Relaxed structures from a DFT study of these cases:
- an O vacancy with 2 N in place of 2 O beside it near the interface of amorphous SiO2 on β-Ga2O3(-201)
- an O vacancy near the interface of amorphous SiO2 on β-Ga2O3(-201)

They can include metastable forms and reference structures, such as a clean host or a free molecule. Learned potentials proposed many of the starting structures, and made any amorphous part.

A periodic cell (Ga60N2O153Si33, charge +4, net moment 2 μB), relaxed in r2SCAN:
248
Lattice="10.5862 0 0 0.3246 10.5813 0 0 0 27.0751" pbc="T T T"
Ga 8.004 0.566 0.344
Ga 4.109 6.786 0.28
Ga 10.28 2.867 0.583
Ga 1.77 4.743 0.658
O 9.779 1.094 0.844
O 3.515 5.144 0.896
O 5.824 7.136 0.903
O 8.068 9.369 0.888
O 9.001 6.528 1.055
O 2.063 0.336 1.22
O 1.409 3.038 1.173
Ga 6.388 8.807 1.226
O 10.782 8.87 1.255
O 6.972 1.599 1.427
O 3.052 7.97 1.37
O 4.124 2.361 1.467
O 6.31 4.462 1.466
O 5.154 10.079 1.489
O 9.109 3.815 1.593
O 0.871 5.924 1.732
Ga 0.159 0.063 2.248
Ga 4.571 4.064 2.199
Ga 9.049 8.422 2.236
Ga 5.327 1.184 2.289
Ga 7.46 3.212 2.269
Ga 6.595 6.092 2.329
Ga 2.483 2.071 2.388
Ga 1.488 7.534 2.388
Ga 3.53 9.587 2.351
Ga 9.717 5.427 2.505
O 7.208 7.974 2.968
O 0.803 1.481 3.339
O 1.725 9.29 3.318
O 9.537 10.021 3.262
O 3.501 0.711 3.433
O 5.798 2.849 3.441
O 3.012 3.633 3.439
O 7.982 5.3 3.45
O 5.112 5.652 3.429
O 10.06 7.266 3.411
O 6.335 0.11 3.669
O 8.507 2.285 3.703
O 4.507 8.554 3.699
O 10.695 4.392 3.802
O 2.304 6.558 3.826
Ga 8.033 0.58 4.105
Ga 10.233 2.662 4.136
Ga 1.855 4.812 4.158
Ga 4.047 6.866 4.216
Ga 6.193 9.023 4.194
Ga 3.437 0.902 5.245
Ga 5.619 3.039 5.22
Ga 9.988 7.273 5.243
Ga 1.585 9.381 5.18
Ga 7.813 5.162 5.259
O 5.084 1.399 5.92
O 7.274 3.532 5.937
O 1.039 7.77 5.923
O 3.223 9.838 5.905
O 7.9 0.653 6.036
O 9.458 5.65 5.965
O 0.419 10.568 6.013
O 2.289 2.083 6.091
O 10.1 2.776 6.057
O 4.49 4.204 6.103
O 1.726 4.898 6.071
O 6.647 6.344 6.075
O 3.894 7.013 6.106
O 8.805 8.439 6.065
O 6.054 9.12 6.069
Ga 6.139 0.3 7.04
Ga 0.705 1.522 7.016
Ga 8.34 2.395 7.021
Ga 2.911 3.642 7.03
Ga 10.553 4.5 7.024
Ga 5.088 5.749 7.05
Ga 2.139 6.636 7.042
Ga 9.453 10.007 6.987
Ga 7.251 7.866 7.052
Ga 4.277 8.764 7.076
O 9.492 1.164 8.072
O 1.131 3.294 8.097
O 3.344 5.399 8.116
O 0.616 6.001 8.139
O 5.506 7.521 8.098
O 7.642 9.606 8.074
O 6.813 1.774 8.204
O 8.996 3.887 8.212
O 2.745 8.166 8.159
O 4.92 10.312 8.17
O 1.652 0.491 8.359
O 3.888 2.618 8.388
O 6.077 4.722 8.402
O 8.257 6.823 8.433
O 10.428 8.972 8.35
Ga 10.024 7.232 8.702
Ga 3.357 0.93 8.802
Ga 5.614 3.001 8.826
Ga 7.798 5.092 8.843
Ga 1.562 9.366 8.842
Ga 9.216 1.41 9.88
Ga 0.916 3.504 9.907
Ga 3.191 5.494 9.93
Ga 5.324 7.642 9.901
Ga 7.541 9.691 9.864
O 0.297 1.886 10.512
O 9.159 10.284 10.512
O 2.598 3.884 10.604
O 4.842 6.017 10.628
O 9.989 7.33 10.616
O 6.994 8.043 10.587
O 3.069 1.052 10.733
O 5.502 3.106 10.733
O 2.081 6.773 10.694
O 4.252 8.902 10.669
O 7.562 5.237 10.836
O 1.474 9.525 10.8
O 10.356 4.624 10.911
O 8.139 2.461 11.007
O 6.509 10.554 11.208
Ga 8.304 6.993 11.359
Ga 5.768 4.741 11.626
Ga 2.76 8.286 11.649
Ga 10.313 9.201 11.639
Ga 1.335 0.872 11.675
Ga 0.618 6.159 11.672
Ga 4.609 10.54 11.691
Ga 3.546 2.806 11.944
Ga 8.824 4.005 11.891
Ga 6.5 1.956 11.997
O 8.733 8.556 12.482
O 10.491 0.183 12.691
O 4.778 1.538 12.668
O 4.28 4.374 12.786
O 0.674 7.867 12.839
Ga 7.403 9.72 12.797
O 1.948 2.264 12.865
O 8.915 5.884 12.854
O 1.49 5.126 12.994
O 3.583 7.173 12.962
O 3.477 9.732 12.976
O 6.896 3.786 13.114
N 7.567 0.875 13.239
O 9.73 3.033 13.303
Ga 9.351 1.258 13.617
Ga 3.175 5.565 13.636
Ga 0.877 3.529 13.711
N 6.285 8.453 13.695
O 6.79 7.229 13.923
Ga 4.327 8.473 14.023
Si 8.331 6.489 14.266
Si 0.372 7.943 14.464
Si 6.892 3.898 14.803
O 9.423 7.485 14.903
O 0.782 9.421 14.966
O 7.799 5.23 15.12
O 1.34 6.845 15.098
O 7.547 2.528 15.402
O 0.698 4.147 15.417
O 9.35 0.646 15.515
O 5.427 4.083 15.471
O 4.363 7.537 15.525
O 3.063 5.229 15.586
Si 1.385 5.481 15.974
Si 0.541 10.512 16.151
O 1.234 1.169 16.347
Si 8.075 1.363 16.417
O 3.194 2.899 16.443
Si 4.123 4.207 16.431
O 6.909 0.364 16.879
Si 4.658 8.223 16.932
O 3.766 9.593 16.962
O 6.247 8.593 17.054
Si 2.121 2.118 17.386
O 0.873 5.868 17.416
O 0.394 9.647 17.466
O 8.923 1.874 17.652
O 4.422 4.756 17.904
Si 6.717 9.828 18.011
O 8.026 4.217 18.19
O 4.163 7.307 18.16
O 1.224 3.053 18.338
O 3.079 1.276 18.353
Si 3.758 10.305 18.443
O 9.113 6.473 18.747
O 6.432 6.242 18.781
Si 10.73 6.31 18.821
Si 8.423 2.812 18.885
Si 4.833 6.025 18.891
O 5.349 10.194 18.854
Si 0.909 9.303 18.994
O 7.95 9.481 18.988
Si 7.838 5.539 19.13
O 0.762 7.724 19.238
O 2.473 9.657 19.204
O 7.071 2.177 19.5
Si 0.6 3.515 19.795
O 0.528 5.131 19.833
O 9.683 2.907 19.878
O 10.428 10.155 19.859
Si 8.895 9.776 20.3
O 4.289 5.912 20.388
O 7.781 5.021 20.648
Si 6.845 1.59 21.019
O 7.9 0.386 21.124
O 1.437 3.058 21.067
O 5.33 1.066 21.177
O 9.069 8.52 21.298
O 3.243 10.381 21.728
O 7.302 2.753 22.029
Si 7.235 4.369 22.045
Si 4.344 5.607 22.012
Si 4.092 0.87 22.204
O 5.67 4.711 22.232
O 3.47 2.321 22.45
Si 2.272 3.377 22.428
O 2.963 4.838 22.384
O 0.863 8.829 22.509
Si 9.81 8.649 22.755
Si 2.126 9.827 22.835
O 4.497 6.912 22.958
O 8.233 4.927 23.169
O 1.138 0.606 23.375
O 9.237 9.996 23.467
O 4.696 0.376 23.614
O 9.339 7.335 23.572
O 1.306 3.161 23.738
O 3.059 9.219 24.002
Si 8.259 6.235 24.121
O 6.736 6.704 24.241
Si 0.807 1.77 24.416
Si 5.203 7.16 24.432
O 9.813 1.616 24.743
Si 4.396 9.903 24.654
Si 8.936 0.22 24.865
O 5.434 8.715 24.884
O 8.704 5.803 25.601
O 4.275 6.518 25.58
O 7.608 0.651 25.652
O 1.518 1.505 25.877
O 9.915 9.688 25.886
O 3.696 0.057 26.056
O 0.261 7.216 26.31
O 1.804 9.404 26.322
Si 2.206 0.235 26.639
O 10.716 4.621 26.701
Si 9.793 6.036 26.734
Si 0.378 8.78 26.66

A periodic cell (Ga60N2O153Si33, charge +2), relaxed in r2SCAN:
248
Lattice="10.5862 0 0 0.3246 10.5813 0 0 0 27.0751" pbc="T T T"
Ga 4.106 6.805 0.307
Ga 7.999 0.575 0.367
Ga 10.277 2.875 0.614
Ga 1.77 4.75 0.678
O 9.783 1.097 0.841
O 3.519 5.148 0.887
O 5.828 7.149 0.909
O 8.063 9.376 0.895
O 8.99 6.529 1.053
O 2.06 0.336 1.224
O 1.421 3.034 1.159
Ga 6.387 8.818 1.283
O 10.774 8.877 1.257
O 6.959 1.619 1.424
O 3.044 7.986 1.376
O 4.124 2.366 1.479
O 6.309 4.464 1.471
O 5.146 10.091 1.499
O 9.096 3.835 1.587
O 0.857 5.954 1.706
Ga 4.572 4.07 2.22
Ga 0.162 0.067 2.264
Ga 5.326 1.192 2.317
Ga 7.459 3.22 2.293
Ga 6.598 6.093 2.336
Ga 9.051 8.434 2.254
Ga 2.483 2.079 2.406
Ga 1.49 7.535 2.415
Ga 3.533 9.592 2.385
Ga 9.715 5.44 2.521
O 7.215 7.977 2.975
O 0.803 1.496 3.333
O 1.724 9.295 3.326
O 9.539 10.03 3.261
O 3.502 0.716 3.446
O 3.009 3.644 3.437
O 5.108 5.657 3.422
O 10.066 7.272 3.414
O 5.797 2.854 3.455
O 7.981 5.302 3.453
O 6.359 0.092 3.648
O 8.528 2.274 3.68
O 4.534 8.535 3.687
O 0.136 4.383 3.769
O 2.326 6.538 3.808
Ga 8.043 0.582 4.14
Ga 10.239 2.67 4.169
Ga 1.865 4.808 4.21
Ga 6.205 9.023 4.231
Ga 4.058 6.862 4.255
Ga 5.618 3.046 5.249
Ga 1.577 9.389 5.205
Ga 3.436 0.903 5.275
Ga 7.809 5.184 5.279
Ga 9.986 7.286 5.264
O 5.103 1.386 5.892
O 7.291 3.534 5.9
O 9.478 5.641 5.927
O 1.057 7.757 5.895
O 3.236 9.82 5.874
O 0.083 0 6.008
O 7.907 0.667 6.037
O 8.792 8.459 6.037
O 2.288 2.098 6.09
O 10.109 2.794 6.064
O 4.486 4.216 6.115
O 1.731 4.904 6.096
O 6.633 6.363 6.062
O 3.895 7.005 6.122
O 6.057 9.118 6.078
Ga 0.705 1.53 7.04
Ga 8.331 2.423 7.046
Ga 9.44 10.013 7.021
Ga 6.139 0.31 7.071
Ga 2.919 3.643 7.081
Ga 10.538 4.52 7.068
Ga 5.098 5.751 7.097
Ga 2.132 6.64 7.082
Ga 7.256 7.875 7.081
Ga 4.274 8.761 7.1
O 9.507 1.191 8.065
O 1.144 3.305 8.11
O 0.593 6.032 8.135
O 5.509 7.51 8.114
O 2.732 8.172 8.14
O 7.661 9.621 8.071
O 4.896 10.314 8.115
O 6.809 1.81 8.164
O 8.984 3.924 8.195
O 3.347 5.399 8.154
O 1.677 0.477 8.333
O 10.448 8.955 8.324
O 3.919 2.596 8.393
O 6.107 4.707 8.404
O 8.264 6.811 8.389
Ga 3.373 0.916 8.849
Ga 10.001 7.242 8.78
Ga 5.631 3 8.91
Ga 7.805 5.114 8.932
Ga 1.566 9.367 8.867
Ga 9.248 1.437 9.89
Ga 0.969 3.5 9.938
Ga 5.366 7.626 9.941
Ga 7.532 9.767 9.896
Ga 3.224 5.492 9.993
O 9.203 10.299 10.447
O 0.347 1.871 10.494
O 2.656 3.854 10.616
O 4.898 5.984 10.65
O 7.027 8.104 10.556
O 4.225 8.866 10.618
O 3.063 1.012 10.739
O 2.067 6.75 10.714
O 9.933 7.332 10.659
O 6.015 0.25 10.78
O 5.534 3.126 10.786
O 1.485 9.505 10.79
O 8.157 2.516 10.943
O 10.384 4.617 10.866
O 7.593 5.293 10.883
Ga 8.225 7.084 11.536
Ga 10.326 9.239 11.616
Ga 1.368 0.872 11.691
Ga 5.81 4.73 11.738
Ga 0.567 6.161 11.702
Ga 2.77 8.267 11.687
Ga 4.667 10.492 11.659
Ga 6.531 1.764 11.912
Ga 8.842 4.025 11.88
Ga 3.599 2.769 11.978
O 8.824 8.641 12.516
O 10.529 0.191 12.684
O 4.779 1.488 12.665
O 4.28 4.337 12.838
O 0.728 7.868 12.833
O 1.972 2.258 12.878
O 9.127 5.803 12.883
O 3.635 7.1 12.929
O 1.478 5.101 12.998
O 3.566 9.643 12.962
O 6.932 3.89 13.163
Ga 7.53 9.694 13.244
N 7.471 0.874 13.301
O 9.729 3.004 13.257
O 7.007 7.052 13.375
Ga 9.235 1.237 13.454
Ga 3.156 5.536 13.631
Ga 0.858 3.496 13.697
N 6.419 8.365 13.761
Ga 4.545 8.353 13.922
Si 8.368 6.417 14.215
Si 0.351 7.941 14.439
Si 6.895 3.943 14.833
O 9.394 7.488 14.869
O 0.753 9.412 14.963
O 1.292 6.831 15.103
O 7.805 5.271 15.191
O 0.674 4.114 15.413
O 9.319 0.637 15.504
O 7.545 2.628 15.515
O 5.414 4.132 15.494
O 4.32 7.522 15.5
O 3.024 5.216 15.6
Si 1.346 5.46 15.953
Si 0.494 10.524 16.116
O 1.204 1.172 16.332
Si 8.053 1.36 16.375
Si 4.099 4.21 16.428
O 3.193 2.884 16.451
O 6.879 0.366 16.866
Si 4.627 8.214 16.888
O 3.743 9.589 16.954
O 6.211 8.583 17.076
Si 2.091 2.11 17.364
O 0.832 5.836 17.405
O 0.385 9.665 17.451
O 8.887 1.815 17.664
O 4.375 4.745 17.919
Si 6.685 9.839 17.989
O 4.137 7.307 18.141
O 8.018 4.204 18.186
O 1.202 3.055 18.327
O 3.018 1.26 18.359
Si 3.733 10.296 18.424
O 9.078 6.477 18.738
O 6.403 6.22 18.776
Si 10.696 6.304 18.791
O 5.324 10.222 18.847
Si 8.401 2.786 18.859
Si 4.799 6.028 18.868
Si 0.897 9.295 18.96
O 7.913 9.496 18.99
Si 7.814 5.527 19.112
O 0.732 7.716 19.209
O 2.461 9.63 19.205
O 7.039 2.195 19.509
Si 0.564 3.515 19.77
O 0.481 5.131 19.823
O 9.654 2.893 19.866
O 10.422 10.135 19.852
Si 8.883 9.782 20.278
O 4.269 5.93 20.382
O 7.767 5.029 20.642
Si 6.847 1.591 21.017
O 7.926 0.409 21.114
O 1.389 3.076 21.061
O 5.348 1.029 21.203
O 9.04 8.536 21.299
O 3.241 10.363 21.726
O 7.285 2.757 22.037
Si 7.223 4.374 22.032
Si 4.331 5.612 21.995
Si 4.077 0.87 22.189
O 5.656 4.714 22.222
O 3.458 2.332 22.365
Si 2.255 3.382 22.398
O 2.95 4.842 22.373
O 0.842 8.829 22.514
Si 9.784 8.661 22.751
Si 2.113 9.822 22.826
O 4.484 6.906 22.957
O 8.218 4.932 23.162
O 1.131 0.612 23.347
O 9.223 10.008 23.475
O 4.631 0.434 23.639
O 9.309 7.346 23.569
O 1.324 3.152 23.733
O 3.04 9.22 24.003
Si 8.247 6.232 24.127
O 6.719 6.68 24.263
Si 0.822 1.763 24.412
Si 5.193 7.17 24.427
Si 4.379 9.908 24.648
O 9.83 1.614 24.747
O 5.451 8.739 24.801
Si 8.939 0.228 24.877
O 8.712 5.795 25.597
O 4.26 6.579 25.594
O 7.617 0.67 25.665
O 1.554 1.484 25.855
O 9.912 9.687 25.885
O 3.702 0.009 26.078
O 0.245 7.221 26.302
O 1.794 9.399 26.322
Si 2.21 0.218 26.653
O 10.717 4.622 26.704
Si 9.792 6.033 26.746
Si 0.368 8.779 26.671

A periodic cell (Ga60N2O153Si33, charge +2, net moment 2 μB), relaxed in r2SCAN:
248
Lattice="10.5862 0 0 0.3246 10.5813 0 0 0 27.0751" pbc="T T T"
Ga 4.101 6.829 0.312
Ga 8.002 0.594 0.373
Ga 10.271 2.893 0.638
Ga 1.766 4.764 0.688
O 9.784 1.114 0.853
O 3.517 5.165 0.878
O 5.825 7.169 0.913
O 8.06 9.395 0.902
O 1.428 3.037 1.144
O 8.978 6.544 1.077
O 2.068 0.329 1.234
Ga 6.385 8.837 1.293
O 10.775 8.88 1.278
O 6.959 1.637 1.431
O 3.043 7.994 1.4
O 4.123 2.384 1.486
O 6.305 4.485 1.477
O 5.147 10.108 1.528
O 9.09 3.858 1.602
O 0.851 5.964 1.717
Ga 4.566 4.093 2.222
Ga 0.16 0.082 2.278
Ga 5.324 1.213 2.331
Ga 7.453 3.241 2.306
Ga 6.593 6.113 2.344
Ga 9.044 8.451 2.266
Ga 2.481 2.097 2.41
Ga 1.483 7.548 2.432
Ga 3.528 9.608 2.405
Ga 9.709 5.457 2.546
O 7.207 8 2.983
O 0.797 1.52 3.334
O 1.717 9.314 3.341
O 9.533 10.051 3.269
O 2.999 3.67 3.435
O 5.096 5.68 3.422
O 10.061 7.288 3.425
O 3.492 0.741 3.457
O 5.792 2.879 3.463
O 7.97 5.323 3.471
O 6.355 0.12 3.663
O 8.526 2.298 3.69
O 4.523 8.555 3.703
O 10.716 4.397 3.786
O 2.315 6.553 3.825
Ga 8.039 0.609 4.146
Ga 10.236 2.685 4.197
Ga 1.857 4.823 4.232
Ga 6.195 9.049 4.235
Ga 4.048 6.881 4.264
Ga 1.565 9.418 5.217
Ga 3.408 0.945 5.283
Ga 5.598 3.087 5.255
Ga 7.792 5.209 5.298
Ga 9.968 7.313 5.274
O 5.077 1.425 5.894
O 7.27 3.56 5.919
O 9.46 5.672 5.944
O 1.039 7.788 5.903
O 3.221 9.859 5.89
O 0.074 0.039 6.009
O 7.898 0.708 6.044
O 8.755 8.495 6.001
O 2.252 2.144 6.07
O 10.091 2.819 6.087
O 4.457 4.254 6.116
O 1.707 4.933 6.117
O 6.601 6.397 6.058
O 3.868 7.042 6.128
O 6.027 9.159 6.079
Ga 9.425 10.043 6.994
Ga 6.111 0.35 7.058
Ga 0.701 1.559 7.068
Ga 8.322 2.45 7.075
Ga 2.893 3.669 7.09
Ga 10.52 4.549 7.099
Ga 5.059 5.798 7.101
Ga 2.109 6.676 7.097
Ga 7.225 7.91 7.062
Ga 4.249 8.806 7.115
O 7.641 9.659 8.031
O 9.507 1.219 8.099
O 1.123 3.317 8.134
O 5.471 7.566 8.124
O 6.778 1.833 8.172
O 8.953 3.967 8.192
O 3.319 5.444 8.17
O 0.572 6.073 8.155
O 2.714 8.206 8.162
O 4.91 10.338 8.168
O 1.697 0.5 8.335
O 10.403 8.976 8.274
O 3.892 2.614 8.366
O 6.071 4.759 8.387
O 8.226 6.856 8.373
Ga 9.962 7.279 8.778
Ga 3.382 0.935 8.932
Ga 5.592 3.051 8.857
Ga 7.769 5.157 8.906
Ga 1.513 9.401 8.856
Ga 7.506 9.812 9.823
Ga 9.334 1.407 9.948
Ga 5.28 7.747 9.947
Ga 1.007 3.434 9.979
Ga 3.193 5.574 10.008
O 9.166 10.289 10.448
O 6.978 8.156 10.535
O 0.424 1.81 10.586
O 2.663 3.92 10.614
O 5.527 3.21 10.735
O 4.868 6.085 10.656
O 9.853 7.327 10.658
O 1.327 9.447 10.709
O 3.174 1.137 10.771
O 10.413 4.603 10.841
O 2.082 6.797 10.84
O 4.211 8.944 10.785
O 8.195 2.525 10.937
O 7.568 5.302 10.852
O 6.19 0.206 11.033
Ga 8.138 7.075 11.521
Ga 10.246 9.221 11.628
Ga 5.797 4.824 11.705
Ga 0.516 6.18 11.693
Ga 8.894 4.026 11.837
Ga 2.683 8.398 11.783
Ga 1.45 0.746 11.872
Ga 6.486 1.99 11.895
Ga 3.562 2.829 11.953
Ga 4.542 10.534 12.015
O 8.648 8.664 12.517
O 10.405 0.187 12.684
O 4.798 1.641 12.733
Ga 7.32 9.871 12.688
O 2.855 10.036 12.734
O 4.263 4.457 12.796
O 9.135 5.756 12.829
O 0.586 7.857 12.84
O 1.974 2.325 12.91
O 1.448 5.162 13.016
O 6.864 3.785 13.103
O 3.648 7.29 13.117
N 7.56 0.986 13.171
N 5.627 9.414 13.236
O 9.732 3.054 13.299
O 6.891 6.78 13.308
Ga 9.322 1.295 13.581
Ga 3.117 5.637 13.583
Ga 0.873 3.543 13.713
Ga 5.279 7.721 13.871
Si 8.268 6.287 14.136
Si 10.794 7.89 14.441
Si 6.831 3.845 14.771
O 9.259 7.387 14.821
O 0.603 9.362 14.958
O 7.801 5.112 15.14
O 1.201 6.841 15.129
O 7.453 2.478 15.41
O 0.671 4.117 15.436
O 5.37 4.05 15.448
O 9.28 0.636 15.501
O 4.996 7.148 15.531
O 3.02 5.286 15.592
Si 1.34 5.467 15.956
Si 0.448 10.474 16.107
O 1.167 1.12 16.272
Si 8.022 1.331 16.394
O 3.107 2.923 16.374
Si 4.065 4.213 16.383
O 3.973 9.374 16.785
O 6.881 0.324 16.896
Si 4.919 8.035 16.852
O 6.46 8.472 17.168
Si 2.101 2.039 17.285
O 0.88 5.801 17.433
O 0.347 9.637 17.456
O 8.876 1.816 17.646
O 4.397 4.671 17.894
Si 6.782 9.791 18.045
O 3.129 1.115 18.09
O 4.247 7.223 18.085
O 8.037 4.161 18.208
Si 3.827 10.15 18.229
O 1.257 2.905 18.359
O 6.431 6.131 18.843
Si 10.733 6.253 18.812
O 9.115 6.429 18.769
O 5.365 10.119 18.811
Si 8.411 2.746 18.883
Si 4.828 5.936 18.865
Si 0.952 9.243 18.928
O 2.538 9.539 19.023
O 8.019 9.546 19.049
Si 7.86 5.473 19.152
O 0.764 7.674 19.222
O 7.063 2.139 19.546
Si 0.596 3.434 19.767
O 0.52 5.052 19.811
O 9.682 2.823 19.862
O 10.554 10.105 19.887
Si 9.006 9.793 20.327
O 4.249 5.876 20.361
O 7.857 4.959 20.677
Si 6.91 1.53 21.063
O 1.388 3.015 21.079
O 8.084 0.439 21.16
O 5.453 0.862 21.249
O 9.105 8.526 21.324
O 3.284 10.267 21.723
Si 4.349 5.578 21.979
O 7.279 2.717 22.082
Si 7.256 4.334 22.058
Si 4.116 0.793 22.166
O 3.528 2.279 22.204
O 5.694 4.711 22.19
Si 2.316 3.313 22.37
O 2.99 4.781 22.368
O 0.878 8.761 22.559
Si 9.819 8.62 22.791
Si 2.15 9.759 22.838
O 4.484 6.875 22.94
O 8.236 4.883 23.205
O 1.173 0.565 23.321
O 9.263 9.97 23.51
O 9.31 7.306 23.587
O 4.574 0.47 23.679
O 1.439 3.081 23.735
O 3.063 9.178 24.034
Si 8.245 6.197 24.151
O 6.71 6.629 24.252
Si 0.889 1.707 24.405
Si 5.199 7.165 24.404
O 9.893 1.592 24.736
O 5.509 8.739 24.718
Si 4.4 9.883 24.661
Si 8.977 0.226 24.892
O 8.686 5.79 25.635
O 4.259 6.632 25.593
O 7.656 0.698 25.663
O 1.622 1.423 25.84
O 9.93 9.701 25.924
O 4.069 10.5 26.124
O 0.227 7.219 26.316
O 1.811 9.359 26.344
Si 2.245 0.168 26.671
O 10.707 4.63 26.72
Si 0.374 8.771 26.696
Si 9.777 6.036 26.773
